Li6Mg (R-3), (13-41)-oriented surface; r2SCAN; surface energy: 0.6 J/m2
Zr5Rh2In4 (Pbam); r²SCAN, with independent particles; film's extinction coefficient k at 365 nm: 2.67; film's refractive index n at 365 nm: 2.54
CrVMoO7 (P-1); HSE06, on the structure from r²SCAN+U; electronic permittivity: 4.02
MgZn2Se3 (Cc); HSE06; birefringence at 248 nm on HSE06's bands: 0.083; refractive index at 248 nm on HSE06's bands: 2.94
orthorhombic GdCrO3; r²SCAN+U; bulk modulus: 203 GPa
normandite (NaCaMnTiSi2O8F); r²SCAN+U; free path beyond which half of the heat is carried at 300 K by the Boltzmann equation in r2SCAN+U: 21.0 nm; share of the heat-carrying phonons' scattering that is by four-phonon collisions at 300 K by the Boltzmann equation in r2SCAN+U: 12.0 %
Cs2BaBr4 (I-42d); PBEsol, with HSE06's band energies; acoustic phonons' share of the electrons' resistance, to the nearest 5%: 5 %; momentum relaxation time of electrons: 6 fs; electron mobility from full matrix elements, along the best axis: 29 cm²/(V s); size of the Seebeck coefficient with 10¹⁸ electrons per cm³, by that model: 360 μV/K; electrons' density-of-states mass on HSE06's bands: 0.34 mₑ; acoustic phonons' share of the holes' resistance, to the nearest 5%: 5 %
Nb8Ru (I4/mmm); r2SCAN; calculated band gap: 0.0 eV
BaCu2As2 (I4/mmm); r2SCAN; density: 6.61 g/cm³; energy above competing phases: 8 meV/atom; cohesive energy: 3.73 eV/atom; states at Fermi level: 0.48 per eV per atom
Sr2Ag5Cd5 (Cmmm); r2SCAN; energy of formation: -0.2 eV/atom
Sn2Sb2Se5 (Pnma); r2SCAN; net moment: 0.0 μB/atom
HfZr4C4 (C2/m); r2SCAN; net moment: 0.0 μB/atom
Mg2Ag5 (C2/c), (31-2) surface; r2SCAN; work function: 4.1 eV
LaOI (P4/nmm), temperature: 300, mass of: I, mass: 66.4; Boltzmann equation in r²SCAN+rVV10, with I's mass set to 66.4; share of the lattice thermal conductivity that is tunnelling between modes at 300 K by the Boltzmann equation in r2SCAN, with one element's mass changed: 1.26 %; share of the heat-carrying phonons' scattering that is by four-phonon collisions at 300 K by the Boltzmann equation in r2SCAN, with one element's mass changed: 8.7 %; free path beyond which half of the heat is carried at 300 K by the Boltzmann equation in r2SCAN, with one element's mass changed: 35.5 nm; lattice thermal conductivity along a at 300 K by the Boltzmann equation in r2SCAN, with one element's mass changed: 10.91 W/(m K); lattice thermal conductivity along b at 300 K by the Boltzmann equation in r2SCAN, with one element's mass changed: 10.91 W/(m K); lattice thermal conductivity along c at 300 K by the Boltzmann equation in r2SCAN, with one element's mass changed: 1.12 W/(m K)
Lu5Ni2Sn (I4/mcm), no spin; r2SCAN; volume: 23 Å³/atom
CaNiIn4 (Cmcm); isotropic Eliashberg theory in r²SCAN; superconducting temperature by isotropic Eliashberg theory in r2SCAN, with any correction for spin-orbit coupling: 0.0 K